rVV10 predicts that trigonal InAl5N5Sb in P3m1, No. 156 has a density of electronic states g(E) within roughly 0.4 eV on either side of the Fermi level of 0.128 states/eV per atom. CHGNet 0.3.0 (machine-learned potential) predicts that monoclinic OsSbSe in P2_1/c, No. 14 ((001) in-plane biaxial strain of +2.4%) has an atomic volume of 20.7 Å^3/atom. PW91 predicts that trigonal Zn8S7Te in P3m1, No. 156 (+2.4% axial strain along [11-20] at fixed cross-section) has a calculated smallest direct gap of 0.281 eV. r2SCAN gives monoclinic CdZnO2 in Cm, No. 8 ((001) in-plane biaxial strain of -3%) (remark: doubtful) a strain energy per atom of 10.21 meV per atom.